| formula | symmetry | system | method | remark | equilibrium activation energy of diffusion by V vacancies, from its most stable site (V-rich) [eV] | equilibrium activation energy of diffusion by V vacancies, from its most stable site (N-rich) [eV] |
|---|---|---|---|---|---|---|
| VN | #187 | Mn solute, rich limits set by the pure elements or spontaneous vacancies, ignoring other compounds | r²SCAN | this method missed its lab check | 6.77 | 4.07 |